Computed values

CaAgUCl6 in P-6
functional: r2SCAN+rVV10
shear modulus: 20 GPa
Young's modulus: 52 GPa